DFT results

SiF2CH3/RuSi(110) (CsCl-type, Ru/Si-terminated) by rev-vdW-DF2 → net Bader charge on the adsorbate 0.02 e, work function change on adsorption (one adsorbate per 0.97 nm²) 0.22 eV, highest harmonic wavenumber of the adsorbate 3021 cm-1
hydrogen interstitial (H_i) in amorphous In-Zn oxide with In:Zn = 1:1, mean over sites by DFT (r2SCAN) (remark: a learned potential made the glass; not checked against measurements; leaves out levels buried in the valence band, so may be too shallow; some of its traps are shallow in r2SCAN, and may ionise in a larger cell) → filled Kohn-Sham defect level relative to the conduction band minimum (charge -1, as a hydroxyl beside two trapped electrons) -0.05 eV
Cu2O(100) with 5.6×10¹⁴ cm⁻² bridging OH (copper native oxide model), aniline adsorbed, 1.43 nm² cell by optB88-vdW//r2SCAN+rVV10 (remark: not checked against measurements) → molecular adsorption energy (negative if bound) -0.91 eV
H-atom loss on electron ionization of gaseous TaH2Cl (products: TaHCl⁺ + H + 2 e⁻) by CCSD(T)//ωB97X-D3(BJ) (remark: not checked against measurements) → thermochemical threshold energy at 0 K 10.70 eV
reaction Sc(acac)* → Sc(CH3C(O)CHC(CH2)O)* + H* on Al/Sc-terminated Al3Sc(111), acac: acetylacetonate by r2SCAN+rVV10//rev-vdW-DF2 (remark: the same calculation in rev-vdW-DF2 missed its lab check) → activation barrier from the adsorbed reactant 0.86 eV
cubic boron arsenide, As-site Ge (GeAs), charge -1, no free-carrier scattering, 1e20 defects/cm³ by HSE06 (partly with r2SCAN force constants) + T-matrix and Boltzmann transport (remark: the same calculation in r2SCAN missed its lab check on dopants that give free carriers; the change in the bonds probably reaches beyond the atoms calculated) → mean phonon-defect scattering rate (1.5 THz) 0.0036 ns⁻¹, mean phonon-defect scattering rate (2 THz) 0.011 ns⁻¹, mean phonon-defect scattering rate (3 THz) 0.067 ns⁻¹, mean phonon-defect scattering rate (4 THz) 0.71 ns⁻¹, mean phonon-defect scattering rate (6 THz) 4.6 ns⁻¹, mean phonon-defect scattering rate (8 THz) 3.2 ns⁻¹
amorphous InGaZnO4 of low density (5.24 g/cm³), O atom (bonded to 1 Ga and 3 Zn; 3.86 Å from the defect) at interstitial H (charge -1; as H on metal; nearest metals Zn at 1.8 Å, In at 1.9 Å, Zn at 2.7 Å, Ga at 2.7 Å and In at 2.8 Å) by DFT (r2SCAN) (remark: such values missed their lab check; a learned potential made the glass; usually not the lowest form at this charge; includes a lasting rearrangement of the glass) → quadrupole coupling C_Q of ¹⁷O -2.96 MHz, field-gradient asymmetry η 0.68
polar orthorhombic (Pca21) Hf0.5Zr0.5O2 with Gd on 6.25% of the cation sites and compensating vacancies on 1.56% of the O sites, (001) film at 0% biaxial strain, one quasi-random Hf15Zr15Gd2O63 cell, single domain, axis 1 the long one and 3 along the polarization as counted from fluorite by DFT (PBEsol) (remark: not checked against measurements) → elastic constant C11 357 GPa, elastic constant C22 367 GPa, elastic constant C33 362 GPa, elastic constant C23 124 GPa, elastic constant C13 115 GPa, elastic constant C12 145 GPa
diffusion of the Co vacancy along the coincidence interface of B20 CoSi(001) with two sheets of graphene, matched at 4:15 surface cells, rotated by 15°, graphene strained by 0.8% and -3% by RPBE+D4 (remark: the same calculation in r2SCAN missed its lab check; an idealized interface; not relaxed in its magnetic state; its dispersion energy is unsure; the interface was relaxed in a higher electronic state) → migration barrier (along [100]) 2.47 eV, migration barrier (along [010]) 2.47 eV
Si3Ge (P-4m2) at a substitutional Al doping level of 1.5×10²¹/cm³ (4.17% of Si positions), ordered alloy, periodic array of neutral dopants, site beside 2 Si and 2 Ge, at the undoped r2SCAN lattice, site symmetry mm2 by DFT (r2SCAN) (remark: not checked against measurements; another form is close in energy, and other methods may prefer it) → mean nearest-neighbor distance of Al 2.432 Å, shortest nearest-neighbor distance of Al 2.425 Å, longest nearest-neighbor distance of Al 2.439 Å, displacement of Al from the lattice site 0.01 Å, mean nearest-neighbor distance of the replaced atom in the undoped host 2.379 Å, mean linear lattice strain if the cell were freed 0.246 %
4-atom cluster of tungsten on an α-cristobalite SiO2(101) slab terminated with 4.9 single silanols nm⁻², lowest form found, unreacted with the surface by HSE06+D3(BJ)//r2SCAN+rVV10 (remark: the same calculation in r2SCAN+rVV10 missed its lab check; may include a change of the surface itself; rests on an intact structure that is metastable against reacting with the surface) → binding energy per atom against isolated adatoms (positive if bound) 3.35 eV, binding energy per atom against free atoms (positive if bound) 3.75 eV, energy to split into adsorbed clusters of 2 and 2 atoms 5.34 eV
Pd substituting for Mo in free-standing monolayer 2H-MoTe2 by r2SCAN+rVV10 (remark: such values missed their lab check) → transition level above valence band (+2/+1) -0.44 eV, transition level below conduction band (+2/+1) 1.62 eV, transition level relative to the vacuum level (+2/+1) -5.52 eV, transition level above valence band (+1/0) 0.25 eV, transition level below conduction band (+1/0) 0.93 eV, transition level relative to the vacuum level (+1/0) -4.83 eV
clean RuAl(110) surface, C atom (in CH3; bonded to 3 H, and to 2 Ru of the surface) of reacted SiHMe3 (split into C2H6Si (on Ru), H (on Ru) and CH3 (on Ru)), coverage 1.00 per nm² by PBEsol ΔSCF on r2SCAN+rVV10 geometries (remark: not checked against measurements; other products may be lower) → core-level C 1s binding-energy shift (relative to C bonded to 3 H and Si in gaseous SiHMe3, after adding the adsorbate-free surface's work function) -1.29 eV
thermal ALD process for NbSi2 with NbF5 as the first precursor and SiH3Cl as the second reactant on Si-terminated NbSi2(10-12), doses: 10 Pa for 2 s then 100 Pa for 10 s, with 5 s purges by a mean-field microkinetic model on rev-vdW-DF2 (worse than guessing on published processes) (remark: this model missed its lab check; some by-products' volatility is assumed; saturation is unsure, as dense layers rebuild the surface; self-limited growth; the amount may depend on the film's assumed reach) → net Nb growth per cycle (200 °C) 12 atoms/nm², net Si growth per cycle (200 °C) 24 atoms/nm², net Nb growth per cycle (300 °C) 14 atoms/nm², net Si growth per cycle (300 °C) 28 atoms/nm², net Nb growth per cycle (400 °C) 13 atoms/nm², net Si growth per cycle (400 °C) 26 atoms/nm²
non-crystalline SiOCN with 11 atom % H (represented by Si40O40N18C10H14), reaction Si-O + H2O → Si-OH + H-O of one molecule with one Si-O bond, at one 1.65 Å bond picked for a low transition state, with the attacked Si bonded to 2 O and 2 N, and the leaving O to 2 Si at an angle of 134° to the bond by r2SCAN+rVV10 (remark: barely checked against measurements; the glass is a bond-switching model; probably about 0.2 eV too low, to judge by coupled cluster on molecules) → transition-state energy (relative to the free gas and the empty glass) 0.23 eV, activation barrier (from the molecule's lowest state beside the bond) 0.88 eV
In-Ga-Zn oxide (amorphous, 3:1:1 metal atomic ratio), O atom (neighbours Ga at 1.88 Å (which has 4 O), In at 2.10 Å (4 O), In at 2.12 Å (5 O); 2.56 Å from the defect) at an O vacancy (charge +2; the missing O was bonded to 3 In; nearest metals In at 2.6 Å, In at 2.6 Å, In at 2.7 Å, In at 3.1 Å and In at 3.5 Å) by LAK ΔSCF on r2SCAN geometries (remark: not checked against measurements; a learned potential made the glass; without the cell's charged background, about 0.2 eV higher per unit of positive charge) → core-level O 1s binding-energy shift (relative to its element's mean in the defect-free film) 0.84 eV